Simulation summary

compound & theory & remark & Em(Re_i) along [1-30], interstitial or interstitialcy [eV] \\
\hline
rhenium grain-boundary diffusion along the CSL Σ5 (310)[001] symmetric tilt boundary in face-centred cubic iridium & RPBE & the same calculation in r2SCAN missed its lab check; may depend on the cell's width & 0.87 \\